Simulation summary

## bare Mo(110), C atom (bonded to 2 H, N and C; one of 4 alike) of intact adsorbed SiH2(NEt2)2, coverage 0.65 per nm²
PBEsol ΔSCF on r2SCAN+rVV10 geometries results
remark: its lab check passed, but had no case like this; at best metastable, as a reacted form is lower
EB(C 1s) (EF = 0, calibrated to one experimental line): 285.70 eV

## fluorine-terminated anatase TiO2(101) with 5.2 terminal and 5.2 bridging F atoms per square nanometre, C atom (bonded to O and 2 C; one of 2 alike) of intact adsorbed acetylacetone (enol), coverage 0.86 per nm²
HSE06 ΔSCF on r2SCAN+rVV10 geometries results
remark: its lab check passed, but had no case like this; a bond of the surface opens
binding energy Eb of the carbon 1s level with respect to the vacuum level of the surface without adsorbates (calibrated to one measured line): 294.45 eV

## TiN(100) (clean surface), C atom (in C2H5Zn; bonded to 2 H, C and Zn) of the adsorbed product of the step ZnEt2 → ZnEt* + Et*, coverage 0.86 per nm²
RPBE ΔSCF on r2SCAN+rVV10 geometries results
remark: its lab check passed, but had no case like this; the product may have lower forms
EB(C 1s) (EF = 0, calibrated to one experimental line): 283.92 eV

## chlorinated monoclinic HfO2(-111), with 2.3 terminal Cl and 6.9 bridging Cl per nm², C atom (bonded to 3 H and O) of intact adsorbed MeOH, coverage 0.76 per nm²
r2SCAN ΔSCF on r2SCAN+rVV10 geometries results
remark: its lab check passed, but had no case like this
binding energy Eb of the carbon 1s level with respect to the vacuum level of the surface without adsorbates (calibrated to one measured line): 292.33 eV

## F/Si(100)-(2×1) (1 ML, one F per dimer atom), C atom (bonded to 3 H and N; C-N 1.47 Å; one of 2 alike) of intact adsorbed ZrCp(NMe2)3, coverage 0.85 per nm²
r2SCAN ΔSCF on r2SCAN+rVV10 geometries results
remark: its lab check passed, but had no case like this; at best metastable, as a reacted form is lower
binding energy Eb of the carbon 1s level with respect to the vacuum level of the surface without adsorbates (calibrated to one measured line): 291.33 eV

## clean Cu(111) surface, C atom (bonded to H and 2 C) of intact adsorbed 2,2,6,6-tetramethyl-3,5-heptanedione (enol), coverage 0.67 per nm²
PBEsol ΔSCF on r2SCAN+rVV10 geometries results
remark: its lab check passed, but had no case like this
EB(C 1s) (EF = 0, calibrated to one experimental line): 284.29 eV

## hydroxylated α-Al2O3(0001) (15.3 bridging OH/nm²), C atom (in C4H10AlO4; bonded to 3 H and C; one of 2 alike) of the adsorbed product of the step O-AlMe(OiPr)* + O3 → O-AlMe(OCMe2-OOOH)* (earlier: AlMe2(OiPr) monomer binds at O-H and loses Me as CH4), coverage 0.73 per nm²
HSE06 ΔSCF on r2SCAN+rVV10 geometries results
remark: its lab check passed, but had no case like this; the product may have lower forms
binding energy Eb of the carbon 1s level with respect to the vacuum level of the surface without adsorbates (calibrated to one measured line): 289.03 eV

## α-cristobalite SiO2(101) surface with 4.9 F atoms per nm², C atom (in C9H17N2Zr; bonded to H, 2 C and Zr; one of 5 alike) of reacted ZrCp(NMe2)3 (split into C9H17FN2Zr (with F from the slab, with no bond to the surface) and C2H6N (on Si)), coverage 0.61 per nm²
HSE06 ΔSCF on r2SCAN+rVV10 geometries results
remark: its lab check passed, but had no case like this; other products may be lower
binding energy Eb of the carbon 1s level with respect to the vacuum level of the surface without adsorbates (calibrated to one measured line): 290.38 eV

## clean Al(111) surface, C atom (in C6H7; bonded to 3 C, and to Al of the surface) of reacted Pt(MeCp)Me3 (split into C3H9Pt (on Al) and C6H7 (on Al)), coverage 0.91 per nm²
PBEsol ΔSCF on r2SCAN+rVV10 geometries results
remark: its lab check passed, but had no case like this; other products may be lower; a charge-transfer final state, so the main line may lie higher
EB(C 1s) (EF = 0, calibrated to one experimental line): 285.20 eV

## Cl:Si0.5Ge0.5(100)-(2×1) with both atoms of every dimer singly Cl-terminated, C atom (bonded to 3 H and N; C-N 1.49 Å; one of 2 alike) of intact adsorbed Hf(NMe2)4, coverage 0.82 per nm²
PBEsol ΔSCF on r2SCAN+rVV10 geometries results
remark: its lab check passed, but had no case like this; one random arrangement of the alloy; at best metastable, as a reacted form is lower
binding energy Eb of the carbon 1s level with respect to the vacuum level of the surface without adsorbates (calibrated to one measured line): 290.93 eV

## GaN(10-10) (clean surface), C atom (in CH3; bonded to 3 H, and to Ga of the surface) of reacted Pt(MeCp)Me3 (split into C8H13Pt (on Ga and N) and CH3 (on Ga)), coverage 1.01 per nm²
r2SCAN ΔSCF on r2SCAN+rVV10 geometries results
remark: its lab check passed, but had no case like this; other products may be lower
binding energy Eb of the carbon 1s level with respect to the vacuum level of the surface without adsorbates (calibrated to one measured line): 288.46 eV

## ZrO2(-111) (monoclinic, hydroxylated, bridging OH at 4.5 nm⁻²), C atom (bonded to 3 H and Si; one of 3 alike) of intact adsorbed SiMe3(OMe), coverage 0.75 per nm²
PBEsol ΔSCF on r2SCAN+rVV10 geometries results
remark: its lab check passed, but had no case like this; a bond of the surface opens
binding energy Eb of the carbon 1s level with respect to the vacuum level of the surface without adsorbates (calibrated to one measured line): 289.57 eV

## Ru(0001) surface with a 1/4 ML p(2×2) oxygen adlayer in hcp hollow sites, C atom (in a molecule with no bond to the surface; bonded to 3 H and C) of intact adsorbed SiMe3(OEt), coverage 0.99 per nm²
PBEsol ΔSCF on r2SCAN+rVV10 geometries results
remark: its lab check passed, but had no case like this
EB(C 1s) (EF = 0, calibrated to one experimental line): 284.28 eV

## AlN(10-10) (clean surface), C atom (bonded to O and Mo, and to N of the surface; C-O 1.33 Å, C-Mo 2.22 Å, C-surface N 1.35 Å) of intact adsorbed Mo(CO)6, coverage 1.08 per nm²
PBEsol ΔSCF on r2SCAN+rVV10 geometries results
remark: its lab check passed, but had no case like this; a bond of the surface opens; less sure, as electrons probably drifted into a level that the hole pulls down
binding energy Eb of the carbon 1s level with respect to the vacuum level of the surface without adsorbates (calibrated to one measured line): 290.94 eV

## clean Ti(0001) surface, C atom (in C3H7O; bonded to H, O and 2 C) of reacted iPrOH (split into C3H7O (on Ti) and H (on Ti)), coverage 0.84 per nm²
RPBE ΔSCF on r2SCAN+rVV10 geometries results
remark: its lab check passed, but had no case like this; other products may be lower
EB(C 1s) (EF = 0, calibrated to one experimental line): 286.71 eV

## hydroxylated wurtzite ZnO(0001), with 5.6 bridging OH per nm², C atom (bonded to 3 H and N; one of 4 alike) of intact adsorbed SiMe2(NMe2)2, coverage 0.92 per nm²
PBEsol ΔSCF on r2SCAN+rVV10 geometries results
remark: its lab check passed, but had no case like this; the slab has an unscreened polarization field; the slab's own field lowers the top's lines by roughly 0.2 eV against the substrate's; a bond of the surface opens
binding energy Eb of the carbon 1s level with respect to the vacuum level of the surface without adsorbates (calibrated to one measured line): 288.91 eV